PBEsol predicts that Ti diffusion along the coincidence interface of Ir(111) with N-terminated TiN(111) (matched at 16:13 surface cells, rotated by 13.9°, TiN strained by 0.8% and 0.8%) (remark: the same calculation in r2SCAN missed its lab check; an idealized interface) has a migration barrier of the Ti interstitial or interstitialcy (along [-101]) of 2.50 eV and a migration barrier of the Ti interstitial or interstitialcy (along [1-21]) of 2.50 eV.